Computed values

WMoS2Se2 (space group P3m1) by GFN1-xTB (tight binding) -> V/N 18 Å³/atom
IrRh2Al3 (space group C2/m), -1.2% biaxial strain in the (001) plane by PET-OMat-S (machine-learned potential) -> strain energy 4.721 meV/atom, ⟨σ_∥⟩ (tension positive) -4.777 GPa
Zr4RuPt3Si4 (space group Pm) by WC -> near-Fermi-level density of states (DOS, window half-width ≈ 0.4 eV) 0.520 states/eV per atom
cubic perovskite barium ruthenate (space group Pm-3m), pressurized to 8 GPa by PBE -> theoretical band-gap energy 0.0 eV